DFT results

- Sr<sub>3</sub>Ga<sub>3</sub>Ge<sub>2</sub>SbO<sub>14</sub> in P321, trigonal: HSE06 formation energy per atom -2.24 eV per atom